| Formula | Space group | System | Theory | Result |
|---|---|---|---|---|
| trigonal Mn$_2$Cd$_2$AsPI$_2$ | P3m1 | superlattice, 1/1 stacking | DFT (PBEsol) | net moment 1.06 μB/atom |
| orthorhombic Na$_2$Mg$_2$SbAs | Pmma | superlattice, 1/1 stacking | PET-MAD-S 1.6 (machine-learned potential) | shear modulus (Hill average) 12.72 GPa; Young's modulus (Hill average) 33.35 GPa; Poisson's ratio (Hill average) 0.310; longitudinal speed of sound in a polycrystal 3.789 km/s; transverse speed of sound in a polycrystal 1.986 km/s; elastic Debye temperature 226.2 K |
| Tl$_2$O | - | two-dimensional (2D) nanosheet, 180°-twisted bilayer, Tl-on-Tl stacking | DFT (PBEsol) | binding energy of the two layers 0.059 J/m² |
| InGaAl₂As₃Sb | P2₁ | 2/2 SL | PET-MAD-S 1.6 (machine-learned potential) | bulk modulus 60 GPa |